Crystal & Space group & Case & Functional & Remark & Result & experimental value \\
\hline
Nb2AsN & Pc & - & DFT-r2SCAN & - & mean N–neighbor distance (6 nearest neighbors) 2.370 angstrom; mean As–neighbor distance (6 nearest neighbors) 2.642 angstrom & - \\
InGaAlP₃ & P3m1 & (11-20) surface plane, slab thickness = 6.0 Å & HSE06@PBE & - & E_vac − E_CBM 4.62 eV & - \\
SnGe₂O₆ & C2 & - & rigid-ion Morse (force field) & - & G_VRH 13.45 GPa; Young's modulus (Voigt–Reuss–Hill average) 27.12 GPa; νH 0.008; vL (polycrystal) 2.724 km s⁻¹; polycrystalline transverse sound velocity 1.918 km s⁻¹; θD^el 235.7 K & - \\
Ge₄Si & C2/m & (100) surface plane, H-passivated thin film, t = 5.7 Å & DFT-PBE & doubtful: the cell's symmetry or starting geometry may have kept it from a lower structure & ionization potential 4.89 eV & - \\
SnGe₂SeTe₂ & P3m1 & - & DFT (LDA) & - & enthalpy of formation -0.17 eV per atom & - \\
Co₃Pt₂Ni₃ & Pmmm & - & DFT-PBEsol & - & unit-cell parameter a 3.587 angstrom; b 3.638 angstrom; lattice parameter c 7.187 angstrom & - \\
ilmenite-type magnesium metagermanate & R-3 & (0001) surface plane, slab thickness = 4.6 Å & DFT (LDA) & - & E_vac − E_CBM 2.22 eV & - \\
BaCaPt₃O₈ & R3m & - & SevenNet-0 (machine-learned potential) & - & G_VRH 35.32 GPa; Young's modulus (Voigt–Reuss–Hill average) 96.47 GPa; max. Γ phonon freq. (computed cell) 595.7 cm⁻¹; mixing energy relative to Ca₂Pt₃O₈ and Ba₂Pt₃O₈ in the R-3m structure 21.69 meV atom⁻¹; νH 0.366; vL (polycrystal) 4.655 km s⁻¹ & - \\
TiMoAl₆ & C2/m & neutral interstitial O atom, 24-atom supercell & DFT-r2SCAN & - & average DOS within approximately ±0.4 eV of the Fermi level 0.302 states/eV per atom & - \\
TaTiC₂ & P4/mmm & (110) surface plane, slab thickness = 11.0 Å & DFT-PBEsol & - & electron work function 3.81 eV & - \\
RuCoPt₃Al₅ & Amm2 & - & DFT-PBE & - & density 10.58 g/cm^3; ⟨dNN⟩ 2.582 angstrom; unit-cell parameter a 3.252 angstrom; b 4.122 angstrom; lattice parameter c 20.62 angstrom; mean Pt–neighbor distance (14 nearest neighbors) 2.805 angstrom & - \\
RhIrO₄ & Cmmm & - & MACE-MPA-0 (machine-learned potential) & - & cell volume per atom 11.0 Å³/atom & - \\
B20 manganese monosilicide & P2₁3 & (001) surface plane, slab thickness = 6.7 Å & DFT-PBEsol & - & average DOS within approximately ±0.2 eV of the Fermi level 0.599 states/eV per atom; electron spin polarization in an energy window around EF -36.43 %; largest local spin magnetic moment μ_spin 2.572 μ_B & - \\
TiBiFe₂O₆ & R3 & - & DFT-r2SCAN & not the ground state; doubtful & average DOS within approximately ±0.4 eV of the Fermi level 0.349 states/eV per atom; electron spin polarization in an energy window around EF -99.99 % & - \\
C54 titanium digermanide & Fddd & (100) surface plane, slab thickness = 6.2 Å & DFT-r2SCAN & - & average DOS within approximately ±0.2 eV of the Fermi level 0.738 states/eV per atom & - \\
Ta₃NbO₁₀ & Pm & neutral O monovacancy (site 7 of 10), 28-atom supercell & DFT-r2SCAN & - & maximum change in position of a host atom 0.953 angstrom & - \\
B19 MoIr & - & (100) surface plane, slab thickness = 11.1 Å & PET-OMat-S (machine-learned potential) & - & surface energy σ 2.35 J m⁻² & - \\
MnPtSe₄ & - & isolated sheet & DFT-PBE & - & ⟨dNN⟩ 2.497 angstrom; z_max − z_min of the atomic positions 2.747 angstrom; unit-cell parameter a 3.653 angstrom; b 6.295 angstrom; mean Se–neighbor distance (3 nearest neighbors) 2.511 angstrom & - \\
Ni₂Cu₃ & C2/m & - & DFT (LDA) & - & average DOS within approximately ±0.2 eV of the Fermi level 0.755 states/eV per atom & - \\
ZrSn₂S₃Se₃ & Cm & isolated sheet, 2 monolayers & PBE0@PBE & doubtful & ionization potential 6.63 eV & - \\
Ga₂Te₂ClI & P2/m & isolated sheet, 2 monolayers & HSE06@PBE & - & theoretical Eg^dir 2.553 eV & - \\
TlBiSeTe & R3m & neutral Bi monovacancy, 28-atom supercell & DFT (LDA) & - & mean outward relaxation of the nearest neighbours around the defect 0.091 angstrom; maximum change in position of a host atom 0.200 angstrom & - \\
Ga₃AlSb₂As₂ & P-4m2 & Zn incorporated on the Ga sublattice (next to 4 As), with 8.33% zinc & DFT-PBEsol & - & unit-cell parameter a 4.164 angstrom; lattice parameter c 11.88 angstrom; average distance from the impurity site to the 4 nearest atoms 2.461 angstrom; relative variation of the volume per atom -0.396 % & - \\
wurtzite MgTe & P63mc & neutral Mg vacancy, 36-atom cell & SCAN & - & largest local spin magnetic moment μ_spin 0.233 μ_B & - \\
CsKH₆SnO₆ & R3 & - & DFT-PBE & - & cell volume per atom 12.3 Å³/atom & - \\
Cd₂AsCl & P3m1 & Cu incorporated on the Cd sublattice (3-fold site), doped with 25% copper, biaxially strained by -1.2% in the ordered crystal's own (0001) plane & DFT-PBE & - & unit-cell parameter a 4.454 angstrom; average distance from the impurity site to the 3 nearest atoms 2.572 angstrom & - \\
In2GaAl2Sb5 & R3m & - & DFT-PBE & - & bulk modulus 42 GPa & - \\
In2SeS & R3m & sheet, 4 layers & PBE+D3(BJ) & - & theoretical energy band gap 0.75 eV & - \\
InGaBi₂ & P-4m2 & (001) surface plane, slab thickness = 14.2 Å & DFT (LDA) & doubtful: the k-mesh, or the interpolation on it, may be too coarse & average DOS within approximately ±0.2 eV of the Fermi level 0.321 states/eV per atom & - \\
zincblende aluminum nitride & - & (110) surface plane, slab thickness = 9.3 Å & HSE06@PBE & - & ionization potential 6.64 eV & AlN (P63mc): ionisation energy 9.5 eV (air-exposed epitaxial film, unchanged after sputter and anneal, synchrotron ARUPS) \\
Mg5CdO6 & C2/m & neutral Cd-on-Mg antisite (site 2 of 3), 36-atom cell & HSE06@PBE & - & theoretical maximum gap around the Fermi energy 4.049 eV; theoretical electronic gap between occupied and empty levels 4.049 eV & - \\
β-indium monoselenide & P6₃/mmc & Ge incorporated on the In sublattice, 1 out of 16 & PBE+D3(BJ) & - & substitutional energy 1.24 eV & - \\